Simulation summary

Hf3Ni3Sb4 in I-43d, no. 220 by r²SCAN+rVV10 -> computed lowest direct bandgap 0.85 eV
NaCdP in P4/nmm, no. 129 by r²SCAN+rVV10 -> net magnetic moment μ 0.00 μB/atom
SnF2 in P42/mnm by r²SCAN with independent particles and HSE06's gap, where absorption reaches 1 per μm (remark: by direct transitions alone, 0.24 eV above the indirect gap) -> E(α = 1 μm⁻¹) 3.75 eV
ZnP2S3 in P3 by r²SCAN+rVV10 with independent particles and HSE06's gap, at long wavelengths -> static birefringence Δn (IPA) 0.251, n(0) (IPA) 2.37